With rMS-RPBEl, we obtain for triclinic Ba$_{4}$SbAs$_{3}$ (space group P1) (remark: doubtful: it includes the strain energy of another functional's geometry) a mixing energy relative to BaSb and BaAs in the C2/m structure of 15.88 meV per atom.